Computed values

## GeN2OSi in Cm, no. 8, (100) in-plane biaxial strain of -2.4%
DFT (PBE) results
cell volume per atom: 13 Å^3/atom

## In2PAs in P-4m2, +0.75% biaxial strain in the (001) plane
PET-OMat-S (machine-learned potential) results
remark: without LO-TO splitting
highest phonon wavenumber at q = 0 (without LO–TO splitting): 278 1/cm

## NNi3V in Pm-3m, no. 221
DFT (PBE) results
computed band gap E_g: 0.0 eV

## PbCdSb4O12 in P-31m
vdW-DF-C09 results
harmonic average of the effective mass of holes over crystal directions: 1.387 m_0